Formula & Case & Method & Remark & Result \\
\hline
isolated neutral Ag–Pb atom pair & lowest electronic state found, head-on collision, vs. center-of-mass energy & scalar-relativistic Hartree-Fock & not checked against measurements; lacks spin-orbit coupling, which matters here & distance of closest approach r$_0$ at E = 1 eV 2.262 Å; distance of closest approach r$_0$ at E = 3 eV 2.079 Å; distance of closest approach r$_0$ at E = 10 eV 1.820 Å; distance of closest approach r$_0$ at E = 30 eV 1.567 Å; distance of closest approach r$_0$ at E = 100 eV 1.286 Å \\
isolated neutral Li–Ir atom pair & lowest electronic state found, head-on collision, vs. center-of-mass energy & scalar-relativistic MP2 & not checked against measurements & distance of closest approach r$_0$ at E = 300 eV 0.534 Å; distance of closest approach r$_0$ at E = 1000 eV 0.3526 Å; distance of closest approach r$_0$ at E = 3000 eV 0.2213 Å \\
isolated neutral Be–Cl atom pair & lowest electronic state found, head-on collision, vs. center-of-mass energy & scalar-relativistic CCSD(T) & not checked against measurements & distance of closest approach r$_0$ at E = 1 eV 1.322 Å; distance of closest approach r$_0$ at E = 3 eV 1.264 Å; distance of closest approach r$_0$ at E = 10 eV 1.133 Å; distance of closest approach r$_0$ at E = 30 eV 0.943 Å; distance of closest approach r$_0$ at E = 100 eV 0.659 Å; distance of closest approach r$_0$ at E = 300 eV 0.4415 Å \\
isolated neutral Ca–Cr atom pair & lowest electronic state found, head-on collision, vs. center-of-mass energy & scalar-relativistic CCSD(T) & not checked against measurements & distance of closest approach r$_0$ at E = 1000 eV 0.4895 Å; distance of closest approach r$_0$ at E = 3000 eV 0.3275 Å \\
isolated neutral H–Rb atom pair & lowest electronic state found, head-on collision, vs. center-of-mass energy & scalar-relativistic r2SCAN & not checked against measurements & distance of closest approach r$_0$ at E = 1000 eV 0.1751 Å; distance of closest approach r$_0$ at E = 3000 eV 0.0918 Å \\
isolated neutral Ni–Sr atom pair & lowest electronic state found, head-on collision, vs. center-of-mass energy & scalar-relativistic Hartree-Fock & not checked against measurements & distance of closest approach r$_0$ at E = 10 eV 1.633 Å; distance of closest approach r$_0$ at E = 30 eV 1.297 Å; distance of closest approach r$_0$ at E = 100 eV 1.019 Å; distance of closest approach r$_0$ at E = 300 eV 0.803 Å; distance of closest approach r$_0$ at E = 1000 eV 0.593 Å; distance of closest approach r$_0$ at E = 3000 eV 0.4124 Å \\
isolated neutral I–W atom pair & lowest electronic state found, head-on collision, vs. center-of-mass energy & scalar-relativistic MP2 & not checked against measurements & distance of closest approach r$_0$ at E = 300 eV 1.006 Å; distance of closest approach r$_0$ at E = 1000 eV 0.751 Å \\
isolated neutral Mo–Tl atom pair & lowest electronic state found, head-on collision, vs. center-of-mass energy & scalar-relativistic Hartree-Fock & not checked against measurements & distance of closest approach r$_0$ at E = 300 eV 0.991 Å; distance of closest approach r$_0$ at E = 1000 eV 0.744 Å; distance of closest approach r$_0$ at E = 3000 eV 0.542 Å \\
isolated neutral Ga–In atom pair & lowest electronic state found, head-on collision, vs. center-of-mass energy & scalar-relativistic LDA & not checked against measurements & distance of closest approach r$_0$ at E = 1000 eV 0.633 Å; distance of closest approach r$_0$ at E = 3000 eV 0.4565 Å \\
an isolated pair of neutral O atoms & lowest electronic state found, head-on collision, by centre-of-mass energy & scalar-relativistic LDA & not checked against measurements & distance of closest approach r$_0$ at E = 3000 eV 0.1374 Å \\
isolated neutral V–Lu atom pair & lowest electronic state found, head-on collision, vs. center-of-mass energy & scalar-relativistic PBE0 & not checked against measurements & distance of closest approach r$_0$ at E = 1 eV 1.897 Å; distance of closest approach r$_0$ at E = 3 eV 1.729 Å; distance of closest approach r$_0$ at E = 10 eV 1.511 Å; distance of closest approach r$_0$ at E = 30 eV 1.295 Å; distance of closest approach r$_0$ at E = 100 eV 1.043 Å; distance of closest approach r$_0$ at E = 300 eV 0.830 Å \\
an isolated pair of neutral Ir and Hg atoms & lowest electronic state found, head-on collision, by centre-of-mass energy & scalar-relativistic r2SCAN & not checked against measurements; lacks spin-orbit coupling, which matters here & distance of closest approach r$_0$ at E = 1 eV 2.154 Å; distance of closest approach r$_0$ at E = 3 eV 2.019 Å; distance of closest approach r$_0$ at E = 10 eV 1.803 Å; distance of closest approach r$_0$ at E = 30 eV 1.563 Å; distance of closest approach r$_0$ at E = 100 eV 1.284 Å \\
an isolated pair of neutral Cu and Sn atoms & lowest electronic state found, head-on collision, by centre-of-mass energy & scalar-relativistic MP2 & not checked against measurements & distance of closest approach r$_0$ at E = 1 eV 1.851 Å; distance of closest approach r$_0$ at E = 3 eV 1.753 Å; distance of closest approach r$_0$ at E = 10 eV 1.571 Å; distance of closest approach r$_0$ at E = 30 eV 1.351 Å; distance of closest approach r$_0$ at E = 100 eV 1.100 Å; distance of closest approach r$_0$ at E = 300 eV 0.869 Å \\
isolated neutral Ne–Xe atom pair & lowest electronic state found, head-on collision, vs. center-of-mass energy & scalar-relativistic CCSD(T) & the same calculation in r2SCAN missed its lab check on noble gases' repulsion below 80 eV & distance of closest approach r$_0$ at E = 1000 eV 0.509 Å; distance of closest approach r$_0$ at E = 3000 eV 0.3379 Å \\
isolated neutral Ti–Ge atom pair & lowest electronic state found, head-on collision, vs. center-of-mass energy & scalar-relativistic r2SCAN & not checked against measurements; r2SCAN's free Ti atom has a configuration that isn't the lowest in CCSD(T) & distance of closest approach r$_0$ at E = 1 eV 1.792 Å; distance of closest approach r$_0$ at E = 3 eV 1.689 Å; distance of closest approach r$_0$ at E = 10 eV 1.501 Å; distance of closest approach r$_0$ at E = 30 eV 1.268 Å; distance of closest approach r$_0$ at E = 100 eV 1.003 Å \\
isolated neutral Na–Zr atom pair & lowest electronic state found, head-on collision, vs. center-of-mass energy & scalar-relativistic Hartree-Fock & not checked against measurements & distance of closest approach r$_0$ at E = 1 eV 2.425 Å; distance of closest approach r$_0$ at E = 3 eV 2.001 Å; distance of closest approach r$_0$ at E = 10 eV 1.597 Å; distance of closest approach r$_0$ at E = 30 eV 1.292 Å; distance of closest approach r$_0$ at E = 100 eV 0.956 Å; distance of closest approach r$_0$ at E = 300 eV 0.701 Å \\
an isolated pair of neutral Ni and Zr atoms & lowest electronic state found, head-on collision, by centre-of-mass energy & scalar-relativistic r2SCAN & not checked against measurements; r2SCAN's free Zr atom has a configuration that isn't the lowest in CCSD(T) & distance of closest approach r$_0$ at E = 1 eV 1.627 Å; distance of closest approach r$_0$ at E = 3 eV 1.556 Å; distance of closest approach r$_0$ at E = 10 eV 1.415 Å; distance of closest approach r$_0$ at E = 30 eV 1.234 Å; distance of closest approach r$_0$ at E = 100 eV 1.005 Å \\
an isolated pair of neutral H and Ru atoms & lowest electronic state found, head-on collision, by centre-of-mass energy & scalar-relativistic r2SCAN & not checked against measurements & distance of closest approach r$_0$ at E = 1000 eV 0.1886 Å; distance of closest approach r$_0$ at E = 3000 eV 0.101 Å \\
isolated neutral V–Sr atom pair & lowest electronic state found, head-on collision, vs. center-of-mass energy & scalar-relativistic Hartree-Fock & not checked against measurements & distance of closest approach r$_0$ at E = 3000 eV 0.3927 Å \\
isolated neutral Ca–I atom pair & lowest electronic state found, head-on collision, vs. center-of-mass energy & scalar-relativistic ωB97M-V & not checked against measurements & distance of closest approach r$_0$ at E = 1 eV 2.114 Å; distance of closest approach r$_0$ at E = 3 eV 2.014 Å; distance of closest approach r$_0$ at E = 10 eV 1.800 Å; distance of closest approach r$_0$ at E = 30 eV 1.514 Å; distance of closest approach r$_0$ at E = 100 eV 1.172 Å; distance of closest approach r$_0$ at E = 300 eV 0.873 Å \\
isolated neutral Mg–W atom pair & lowest electronic state found, head-on collision, vs. center-of-mass energy & scalar-relativistic ωB97M-V & not checked against measurements; lacks spin-orbit coupling, which matters here & distance of closest approach r$_0$ at E = 1 eV 2.146 Å; distance of closest approach r$_0$ at E = 3 eV 1.947 Å; distance of closest approach r$_0$ at E = 10 eV 1.631 Å; distance of closest approach r$_0$ at E = 30 eV 1.315 Å; distance of closest approach r$_0$ at E = 100 eV 1.021 Å \\
isolated neutral Ni–Bi atom pair & lowest electronic state found, head-on collision, vs. center-of-mass energy & scalar-relativistic LDA & not checked against measurements; lacks spin-orbit coupling, which matters here & distance of closest approach r$_0$ at E = 1 eV 1.789 Å; distance of closest approach r$_0$ at E = 3 eV 1.722 Å; distance of closest approach r$_0$ at E = 10 eV 1.581 Å; distance of closest approach r$_0$ at E = 30 eV 1.387 Å; distance of closest approach r$_0$ at E = 100 eV 1.138 Å; distance of closest approach r$_0$ at E = 300 eV 0.905 Å \\
an isolated pair of neutral Rb and Lu atoms & lowest electronic state found, head-on collision, by centre-of-mass energy & scalar-relativistic MP2 & not checked against measurements & distance of closest approach r$_0$ at E = 1 eV 2.853 Å; distance of closest approach r$_0$ at E = 3 eV 2.306 Å; distance of closest approach r$_0$ at E = 10 eV 1.844 Å; distance of closest approach r$_0$ at E = 30 eV 1.510 Å; distance of closest approach r$_0$ at E = 100 eV 1.186 Å; distance of closest approach r$_0$ at E = 300 eV 0.927 Å \\
an isolated pair of neutral Be and Sr atoms & lowest electronic state found, head-on collision, by centre-of-mass energy & scalar-relativistic MP2 & not checked against measurements; less sure, as one determinant describes the pair poorly & distance of closest approach r$_0$ at E = 1 eV 2.618 Å; distance of closest approach r$_0$ at E = 3 eV 2.057 Å; distance of closest approach r$_0$ at E = 10 eV 1.443 Å \\
an isolated pair of neutral N and Se atoms & lowest electronic state found, head-on collision, by centre-of-mass energy & scalar-relativistic LDA & not checked against measurements & distance of closest approach r$_0$ at E = 1000 eV 0.3926 Å; distance of closest approach r$_0$ at E = 3000 eV 0.2472 Å \\
isolated neutral Co–In atom pair & lowest electronic state found, head-on collision, vs. center-of-mass energy & scalar-relativistic r2SCAN & not checked against measurements; r2SCAN's free Co atom has a configuration that isn't the lowest in CCSD(T) & distance of closest approach r$_0$ at E = 1 eV 1.905 Å; distance of closest approach r$_0$ at E = 3 eV 1.791 Å; distance of closest approach r$_0$ at E = 10 eV 1.591 Å; distance of closest approach r$_0$ at E = 30 eV 1.361 Å; distance of closest approach r$_0$ at E = 100 eV 1.094 Å \\
isolated neutral Fe–Se atom pair & lowest electronic state found, head-on collision, vs. center-of-mass energy & scalar-relativistic CCSD(T) & not checked against measurements; less sure, as one determinant describes the pair poorly & distance of closest approach r$_0$ at E = 100 eV 1.006 Å \\
isolated neutral Y–Tl atom pair & lowest electronic state found, head-on collision, vs. center-of-mass energy & scalar-relativistic CCSD(T) & not checked against measurements; lacks spin-orbit coupling, which matters here; less sure, as one determinant describes the pair poorly & distance of closest approach r$_0$ at E = 1 eV 2.310 Å; distance of closest approach r$_0$ at E = 3 eV 2.149 Å \\
isolated neutral Mn–Lu atom pair & lowest electronic state found, head-on collision, vs. center-of-mass energy & scalar-relativistic Hartree-Fock & not checked against measurements & distance of closest approach r$_0$ at E = 3000 eV 0.4519 Å \\
isolated neutral Ar–Lu atom pair & lowest electronic state found, head-on collision, vs. center-of-mass energy & scalar-relativistic PBE0 & not checked against measurements & distance of closest approach r$_0$ at E = 1000 eV 0.589 Å; distance of closest approach r$_0$ at E = 3000 eV 0.4189 Å \\
isolated neutral Cu–Y atom pair & lowest electronic state found, head-on collision, vs. center-of-mass energy & scalar-relativistic LDA & not checked against measurements & distance of closest approach r$_0$ at E = 1000 eV 0.601 Å; distance of closest approach r$_0$ at E = 3000 eV 0.4195 Å \\
isolated neutral Kr–Bi atom pair & lowest electronic state found, head-on collision, vs. center-of-mass energy & scalar-relativistic CCSD(T) & not checked against measurements & distance of closest approach r$_0$ at E = 300 eV 0.986 Å; distance of closest approach r$_0$ at E = 1000 eV 0.728 Å; distance of closest approach r$_0$ at E = 3000 eV 0.527 Å \\